Simulation summary

We ran the study of doping limits (r2SCAN+rVV10, against HSE06's band edges) on ordered ZnTe0.25Se0.75 (I-42m) and found that its p-type Fermi level limit above E_v is -0.34 eV and its E_CBM − E_pin for n-type doping is 0.017 eV.